Calculated properties

Q: What does r²SCAN on HSE06 geometries give for the C_{O}–Ca_{Al} complex in sapphire (Al2O3) (charge 0, spin 1/2, about C1 symmetry, nucleus: Al with 5 O at 1.85 to 1.99 Å and 1 C at 2.14 Å, 2.14 Å from the atom with the most spin) (remark: this charge is never the stable one)?
A: The aluminum-27 nuclear quadrupole coupling eQV_zz/h is -2.99 MHz and the spin density integrated over the atom's Voronoi cell is 0.045 electrons.

Task: estimate the r²SCAN on HSE06 geometries result for the point defect K_{Al} in AlN (charge +1, spin 3/2, about C3v symmetry, nucleus: Al with 4 N at 1.86 to 1.91 Å, 1.91 Å from the atom with the most spin, mean of 3 alike) (remark: a state with opposed spins is lower; the ground state is unsure).
Answer: aluminum-27 nuclear quadrupole coupling eQV_zz/h 6.42 MHz and spin density integrated over the atom's Voronoi cell -0.001 electrons